DFT results

| Formula | Space group | System | Method | Remark | Result |
|---|---|---|---|---|---|
| NbCoGe | P6₃mc | - | HSE06 | - | formation enthalpy -0.3 eV atom⁻¹ |
| Zr₄GeC₂S | P6̄m2 | - | PET-OMat-S (machine-learned potential) | - | lowest optical phonon frequency at Γ (imaginary shown as negative) 86.59 cm⁻¹ |
| ordered Ge₀.₁₂₅Si₀.₈₇₅ | Cm | -2.4% biaxial strain in the (001) plane | Tersoff (force field) | - | lowest optical phonon frequency at Γ (imaginary shown as negative) 138.2 cm⁻¹ |
| Ge₃Si₆C | Cm | -1.5% uniaxial strain along [001] | PBEsol | - | lowest optical phonon frequency at Γ (imaginary shown as negative) 91.29 cm⁻¹ |
| Ta₄Ti₃ | P6/mmm | - | PBEsol+DMFT | - | long-time d-shell moment in the paramagnet (maximum over sites) 0.227 μB; max. d-shell μ_inst 1.633 μB; quasiparticle mass enhancement 1/Z 1.107 |
| BaSrIn | F-43m | - | HISS | - | bulk modulus 18 GPa |
| NaLi₂I₃Br₆ | C2/m | - | AM05 | - | mean atomic volume 35 Å³ per atom |
| ScMnNi₂ | P4/mmm | - | optPBE-vdW | - | electronic density of states near the Fermi level (within about 0.4 eV) 0.726 states/eV per atom; spin polarisation in the vicinity of the Fermi level -59.84 %; largest local magnetic moment (spin contribution) 3.413 μB |
| ordered MgSe₀.₅Te₀.₅ | P4/mmm | - | WC | without LO-TO splitting | highest phonon wavenumber at q = 0 (without LO–TO splitting) 251 cm⁻¹ |
| InAg4Sn | C2/m | on the lattice of AuAg4Sn | r2SCAN | - | ⟨dNN⟩ 2.881 Å; average In-site bond length (12 nearest neighbors) 2.961 Å |
| NiAuBi₃ | P2₁/m | - | PBEsol | - | electronic density of states near the Fermi level (within about 0.2 eV) 0.452 states/eV per atom |
| Ti4TaWAl6 | C2/m | - | r2SCAN+SOC | - | mean atomic volume 16 Å³ per atom |